## BaSr$_{2}$CaTe$_{4}$ in P2/m, Bi$_{Te}$ (next to 2 Ba, 1 Ca and 3 Sr), 1 of 16 replaced
DFT-HSE06 results
remark: doubtful: the run may have ended in a false, metastable or unconverged electronic or spin state
calculated widest gap near the Fermi level: 1.475 eV
calculated gap between filled and empty levels: 0.000 eV
largest spin moment on one atom: 0.336 μB

## La4Te3S in R-3m, (11-20) surface, 8.7 Å film
DFT-HSE06 results
remark: doubtful: it includes the strain energy of another functional's geometry
surface energy: 0.8 J/m2

## Cr$_{2}$Pt$_{6}$B in Fm-3m
DFT-r2SCAN results
spin polarisation near the Fermi level: 64.45 %
shear modulus (Hill average): 53.86 GPa
Young's modulus (Hill average): 149.5 GPa
elastic constant C11: 299.7 GPa
elastic constant C12: 183.9 GPa
elastic constant C44: 51.35 GPa

## LaCu$_{3}$S$_{3}$ in R-3
DFT-HSE06 results
calculated widest gap near the Fermi level: 2.203 eV
calculated gap between filled and empty levels: 2.203 eV

## KScSeTe in R3m, (11-20) face, d$_{slab}$ = 4.1 Å
DFT (LDA) results
ionization energy: 5.2 eV

## Cd$_{3}$Hg$_{2}$ZnSbSe$_{5}$ in Cm, long dopant–dopant distance
DFT-HSE06 results
remark: doubtful: it includes the strain energy of another functional's geometry
interaction energy of the pair (negative for attraction): 0.014 eV

## Zr$_{2}$Mo$_{3}$Si$_{4}$ in P2$_{1}$/c, (010) face, d$_{slab}$ = 6.7 Å
DFT-r2SCAN results
calculated band gap: 0.0 eV

## Sr2HfPbO6 in P21/c, (010) surface, 11.8 Å film
HISS results
remark: doubtful: it includes the strain energy of another functional's geometry
surface energy: 1.2 J/m2

## alpha-aluminum oxide
DFT-HSE06 results
lattice constant a: 4.754 Å
lattice constant c: 12.98 Å
measured: a = 4.758, c = 12.991 Å (α)

## Cu2ZnSiS2Se2 in C2, I substituting for S, 1 in 8
mTASK results
net spin moment of the cell: 1 μB
largest spin moment on one atom: 0.291 μB

## PtSbSe in Pmn2$_{1}$, (010) face, d$_{slab}$ = 15.5 Å
DFT-HSE06 results
density of states within about 0.2 eV of the Fermi level: 0.377 states/eV per atom

## tavorite LiNiSO$_{4}$F, neutral O$_{i}$, 32-atom simulation cell
DFT-HSE06 results
largest shift of a host atom: 0.751 Å

## Ti$_{4}$Co$_{5}$Ag in P4/mmm, (110) face, d$_{slab}$ = 4.2 Å
DFT-PBEsol results
density of states within about 0.2 eV of the Fermi level: 0.993 states/eV per atom

## WPtCu in P4/nmm, (100) surface, 5.5 Å film
DFT-r2SCAN results
work function: 4.7 eV

## Mn4Co3Ni in P4/mmm
MEAM (force field) results
remark: without LO-TO splitting
top optical phonon: 282 cm-1

## Ba$_{2}$Mg$_{2}$Sb$_{2}$O in P6$_{3}$/mmc, neutral V$_{Ba}$ (6-fold site), 42-atom simulation cell, with respect to the elemental phases
DFT-HSE06 results
remark: doubtful: it includes the strain energy of another functional's geometry
defect formation energy: 5.6 eV

## Pt5Pd3 in P4/mmm, (110) surface, 5.9 Å film
r²SCAN+rVV10 results
remark: doubtful: it includes the strain energy of another functional's geometry
surface energy: 2.4 J/m2

## NbTi$_{3}$O$_{8}$ in Cm, neutral V$_{O}$ (site 3 of 8), 36-atom simulation cell, with respect to the elemental phases
MACE-MPA-0 (machine-learned potential) results
defect formation energy: 5.4 eV

## Na$_{2}$Cu$_{2}$ZrS$_{4}$ in C2/m, (001) face, d$_{slab}$ = 13.0 Å
HSE12s results
electron affinity: 2.4 eV

## ordered PbS$_{0.25}$Se$_{0.75}$ in P2$_{1}$/m
HISS results
calculated smallest direct gap: 0.949 eV

## RuPb3O6 in Cmc21, neutral O vacancy (site 1 of 4), 40-atom cell
rVV10 results
remark: doubtful
net spin moment of the cell: 8 μB

## MnAlSi in I4mm, (110) face, d$_{slab}$ = 10.6 Å
optPBE-vdW results
largest spin moment on one atom: 1.956 μB

## PtAu3 in Pmm2, neutral Au vacancy (site 3 of 3), 32-atom cell, Pt-rich
SevenNet-l3i5 (machine-learned potential) results
defect formation energy: 0.7 eV

## BaN6 in P21/m, Ge substituting for N (site 5 of 6), 1 in 48
DD-PBE0 results
calculated widest gap near the Fermi level: 3.945 eV
calculated gap between filled and empty levels: 3.945 eV
net spin moment of the cell: 1 μB
largest spin moment on one atom: 0.655 μB

## antimony selenoiodide (SbSeI) in P2$_{1}$/c, Te$_{I}$, 1 of 12 replaced
r²SCAN+D4 results
calculated widest gap near the Fermi level: 1.078 eV
calculated gap between filled and empty levels: 0.146 eV
measured: undoped SbSeI (Pnma): optical gap 1.63 eV (optical absorption)

## V$_{7}$Ru in Im-3m, Mn$_{V}$ (next to 8 V), 1 of 28 replaced
GAM results
density of states within about 0.4 eV of the Fermi level: 1.275 states/eV per atom

## La$_{2}$PdAs$_{2}$ in P6$_{3}$/mmc, Pt$_{Pd}$, 1 of 6 replaced
DFT-PBEsol results
density of states within about 0.4 eV of the Fermi level: 0.267 states/eV per atom

## LuRhSn in P31m, neutral V$_{Lu}$, 27-atom simulation cell
r²SCAN+SOC results
density of states within about 0.4 eV of the Fermi level: 0.538 states/eV per atom

## TaAuAg in P4/nmm
DFT-PBEsol results
energy of formation: -0.1 eV/atom

## Ta$_{2}$Mo$_{3}$S$_{10}$, neutral Mo$_{Ta}$ (site 2 of 2) in a sheet, 30-atom simulation cell
DFT-HSE06 results
calculated widest gap near the Fermi level: 1.212 eV
calculated gap between filled and empty levels: 0.000 eV

## MgCo3Al2, (110) film, about 8 Å thick, with Tl for the outermost Al
PBEsol+DMFT results
largest lasting moment of a d shell in the paramagnet: 0.689 μB
largest instantaneous moment of a d shell: 1.531 μB
mass enhancement of the quasiparticles: 1.931

## Ti6Al2C in Fm-3m, (111) surface, 9.4 Å film
BEEF-vdW results
work function: 4.5 eV